Calculated properties

1. Fe13Ni3 (space group Amm2): r2SCAN ⟨q_Bader⟩(Fe) 0.08 e, ⟨q_Bader⟩(Ni) -0.36 e
2. Sc2MgTiO (space group P4/mmm): r2SCAN σ_abs/V for a small spherical nanoparticle in water at λ = 400–700 nm 18 μm²/μm³, σ_abs/V for a small spherical nanoparticle in water at λ = 700–1350 nm 6.0 μm²/μm³
3. CaTi2Ir2 (space group I4/mmm): r2SCAN interband ε_2 at 0.5 eV 44, interband ε_2 at 0.75 eV 30, interband ε_2 at 1 eV 17, interband ε_2 at 1.25 eV 16, interband ε_2 at 1.5 eV 16, interband ε_2 at 2 eV 13
4. SrRhAsF (space group P4/nmm): r2SCAN ΔE_f -2.18 eV atom⁻¹
5. Ba3RhIn (space group Pm): r2SCAN ΔE_f -0.32 eV atom⁻¹
6. ordered CdTe₀.₅Se₀.₅ (space group I4̄2d, no. 122): r2SCAN+rVV10 elastic shear modulus 14.0 GPa, elastic modulus (E) 38.4 GPa, Poisson ratio 0.37, density 5.71 g/cm3, bulk modulus 48.0 GPa, A^U 1.2
7. Ba2Sr2La2Cu6O13 (space group Fmm2): r2SCAN+U number of electrons in occupied 5p states per Ba atom 5.9, occupied Ba 5p band center relative to the valence band maximum -11.17 eV, number of electrons in occupied 5d states per La atom 1.2, occupied La 5d band center relative to the valence band maximum -3.00 eV, number of electrons in occupied 4f states per La atom 0.3, occupied La 4f band center relative to the valence band maximum -1.77 eV
8. Rb2VS3 (space group C2/m): r2SCAN+rVV10 electron effective mass at 19° from [101] 1.8 m0, electron effective mass at 3° from [101̄] 4.3 m0, electron effective mass along b 8.4 m0
9. LiInGeO₄ (space group Pnma, no. 62): r2SCAN number of electrons in occupied 4p states per Ge atom 1.0, occupied Ge 4p band center relative to the valence band maximum -3.50 eV, number of electrons in occupied 2p states per O atom 5.0, occupied O 2p band center relative to the valence band maximum -1.96 eV
10. alpha-Na₂CuP₂O₇: r2SCAN+U number of electrons in occupied 3d states per Cu atom 9.2, occupied Cu 3d band center relative to the valence band maximum -3.06 eV, number of electrons in occupied 3p states per P atom 1.1, occupied P 3p band center relative to the valence band maximum -5.11 eV, number of electrons in occupied 2p states per O atom 5.1, occupied O 2p band center relative to the valence band maximum -2.80 eV
11. CdPtSbO₆ (space group P3̄1c, no. 163): r2SCAN μ_Pt 0.27 μB, μ_O 0.10 μB
12. Ba₃SnTa₂O₉ (space group P3̄m1, no. 164): r2SCAN main component V_zz of the EFG tensor at Sn -2.87 ×10²¹ V/m², η of the EFG at Sn 0.00, main component V_zz of the EFG tensor at Ta 8.22 ×10²¹ V/m², η of the EFG at Ta 0.00, Ta NQCC (absolute value) 630 MHz, highest pure quadrupole resonance frequency of tantalum 135 MHz
13. Ca₃MgAg₄ (space group P4/mmm, no. 123): r2SCAN number of electrons in occupied 4d states per Ag atom 9.9, silver 4d band centre (filled states only, Fermi level at zero) -5.11 eV
14. Hf₅CN₄ (space group R3̄m, no. 166): r2SCAN (remark: metallic, and in good metals electrons carry most of the heat) B/G 1.57, longitudinal sound velocity 6.11 km/s, S-wave velocity V_S 3.59 km/s, average acoustic velocity 3.98 km/s, Debye characteristic temperature 521 K, minimum phonon thermal conductivity 1.4 W m⁻¹ K⁻¹
15. Sc₂Pt₃Zn₂ (space group C2/m, no. 12): r2SCAN main component V_zz of the EFG tensor at Sc 3.99 ×10²¹ V/m², η of the EFG at Sc 0.29, Sc NQCC (absolute value) 21.2 MHz, highest pure quadrupole resonance frequency of scandium 4.51 MHz, main component V_zz of the EFG tensor at Zn -6.68 ×10²¹ V/m², η of the EFG at Zn 0.41
16. PaPt₂Al (space group P6₃/mmc, no. 194): r2SCAN average volume per atom 18.9 Å³ per atom
17. MgMn2O(PO4)2 (space group Pnma): r2SCAN+U ⟨q_Bader⟩(Mg) 1.80 e, ⟨q_Bader⟩(Mn) 1.91 e, ⟨q_Bader⟩(P) 3.88 e, ⟨q_Bader⟩(O) -1.49 e
18. NaCl-type dysprosium arsenide: r2SCAN B_0 84 GPa
19. B1 yttrium arsenide: r2SCAN unscreened free-carrier plasma energy ħω_p 1.74 eV, lowest plasmon energy 10.83 eV, solar absorptance of an opaque sample 63 %, visible light transmittance of a 10 nm film 40 %, average interband contribution to Im(ε) in the 800–2500 nm range 5.7
20. CaPdSi (space group Imm2, no. 44): r2SCAN ⟨q_Bader⟩(Ca) 1.37 e, ⟨q_Bader⟩(Pd) -1.01 e, ⟨q_Bader⟩(Si) -0.37 e
21. LiAgRuBr₆ (space group P3̄1c, no. 163): r2SCAN+rVV10 first-neighbor distance r(Ru–Br) 2.49 Å, first-neighbor distance r(Li–Br) 2.64 Å, first-neighbor distance r(Ag–Br) 2.81 Å
22. BaRhSn (space group C2/m, no. 12): r2SCAN interband ε_2 at 3 eV 8.9, interband ε_2 at 5 eV 5.6
23. Ba₃CaBi₂O₉ (space group Immm, no. 71): r2SCAN number of electrons in occupied 5p states per Ba atom 5.9, occupied Ba 5p band center relative to the valence band maximum -10.80 eV, number of electrons in occupied 6s states per Bi atom 0.9, occupied Bi 6s band center relative to the valence band maximum -8.42 eV, number of electrons in occupied 6p states per Bi atom 1.1, occupied Bi 6p band center relative to the valence band maximum -3.72 eV
24. Ti2Te3 (space group R-3c): r2SCAN+rVV10 average volume per atom 25.8 Å³ per atom